Computed values

Q: What does DFT (PBEsol) give for Co4Mn3Ge2 in P-3m1, no. 164?
A: The S-wave velocity of the polycrystalline material is 3.191 km/s and the Debye temperature ΘD from the average sound velocity is 472.9 K.

Task: estimate the DFT (PBEsol) result for EuMg2Au in Cmcm.
Answer: S-wave velocity of the polycrystalline material 1.870 km/s and Debye temperature ΘD from the average sound velocity 215.7 K

Q: What does DFT (PBEsol) give for Ba6MgZnO8 in R32?
A: The S-wave velocity of the polycrystalline material is 2.366 km/s and the Debye temperature ΘD from the average sound velocity is 299.6 K.

Task: estimate the HSE06 hybrid DFT result for InAuCs2H6 in Cm, no. 8.
Answer: S-wave velocity of the polycrystalline material 0.916 km/s and Debye temperature ΘD from the average sound velocity 106.6 K

Q: What does SevenNet-l3i5+D3(BJ) (machine-learned potential) give for LiGaSeS in I212121?
A: The S-wave velocity of the polycrystalline material is 2.201 km/s and the Debye temperature ΘD from the average sound velocity is 266.0 K.

Q: What does PET-OMat-S (machine-learned potential) give for CaSr2BaSe2S2 in P2/m, no. 10?
A: The S-wave velocity of the polycrystalline material is 2.647 km/s and the Debye temperature ΘD from the average sound velocity is 280.9 K.

Task: estimate the rVV10 result for BiSbAlS4Cl in Cm.
Answer: S-wave velocity of the polycrystalline material 2.145 km/s and Debye temperature ΘD from the average sound velocity 249.8 K

Task: estimate the PET-OMAD-S (machine-learned potential) result for Zn3MgSTe2Se in Pmm2, no. 25.
Answer: S-wave velocity of the polycrystalline material 2.113 km/s and Debye temperature ΘD from the average sound velocity 240.0 K

Q: What does PET-OMAD-S (machine-learned potential) give for Ga2AlCu6Mg3 in C2/m, no. 12?
A: The S-wave velocity of the polycrystalline material is 2.303 km/s and the Debye temperature ΘD from the average sound velocity is 320.6 K.

Task: estimate the SevenNet-0 (machine-learned potential) result for CdSrBaSb2 in Cm, no. 8 (remark: doubtful: it relaxed to a cell whose proportions differ from the given one's by over 8%).
Answer: S-wave velocity of the polycrystalline material 1.340 km/s and Debye temperature ΘD from the average sound velocity 133.6 K

Task: estimate the r2SCAN meta-GGA result for B2PN in I-42d, no. 122.
Answer: S-wave velocity of the polycrystalline material 8.575 km/s and Debye temperature ΘD from the average sound velocity 1366 K

Task: estimate the PET-OMat-S (machine-learned potential) result for Ca4Zn2Ni3Ru in Cm.
Answer: S-wave velocity of the polycrystalline material 2.433 km/s and Debye temperature ΘD from the average sound velocity 300.2 K

Q: What does DFT (PBEsol) give for NaHSe in P21/m, no. 11?
A: The S-wave velocity of the polycrystalline material is 1.527 km/s and the Debye temperature ΘD from the average sound velocity is 191.9 K.

Task: estimate the PET-OMat-S (machine-learned potential) result for ZnAl2Se2S2 in P2.
Answer: S-wave velocity of the polycrystalline material 2.881 km/s and Debye temperature ΘD from the average sound velocity 335.8 K

Task: estimate the DFT (PBEsol) result for AlGa2NP2 in I-4m2, no. 119.
Answer: S-wave velocity of the polycrystalline material 3.771 km/s and Debye temperature ΘD from the average sound velocity 486.5 K

Task: estimate the DFT (PBEsol) result for Na2S5 in C2/m, no. 12.
Answer: S-wave velocity of the polycrystalline material 2.111 km/s and Debye temperature ΘD from the average sound velocity 259.0 K

Task: estimate the DFT (PBEsol) result for Cs2PbZn2S4 in C2/m.
Answer: S-wave velocity of the polycrystalline material 1.900 km/s and Debye temperature ΘD from the average sound velocity 210.1 K

Task: estimate the DFT (PBEsol) result for MnCo4Ga3 in R-3m.
Answer: S-wave velocity of the polycrystalline material 2.940 km/s and Debye temperature ΘD from the average sound velocity 436.5 K

Q: What does DFT (PBEsol) give for Ga2B4N3P3 in C222, no. 21?
A: The S-wave velocity of the polycrystalline material is 5.263 km/s and the Debye temperature ΘD from the average sound velocity is 797.0 K.

Q: What does MACE-MPA-0 (machine-learned potential) give for Cd2ZnMg2S2Te3 in Cm, no. 8?
A: The S-wave velocity of the polycrystalline material is 1.895 km/s and the Debye temperature ΘD from the average sound velocity is 203.5 K.

Q: What does DFT (PBEsol) give for Bi3YO2S4 in Cm, no. 8?
A: The S-wave velocity of the polycrystalline material is 1.972 km/s and the Debye temperature ΘD from the average sound velocity is 240.6 K.

Task: estimate the MACE-MPA-0 (machine-learned potential) result for In6Cd2ZnY3 in C2/m, no. 12.
Answer: S-wave velocity of the polycrystalline material 2.163 km/s and Debye temperature ΘD from the average sound velocity 247.3 K

Task: estimate the HSEsol result for EuLaPo2 in P4/mmm, no. 123.
Answer: S-wave velocity of the polycrystalline material 1.714 km/s and Debye temperature ΘD from the average sound velocity 172.6 K

Q: What does HSE06 hybrid DFT give for Al2STe2 in Imm2, no. 44?
A: The S-wave velocity of the polycrystalline material is 2.094 km/s and the Debye temperature ΘD from the average sound velocity is 222.3 K.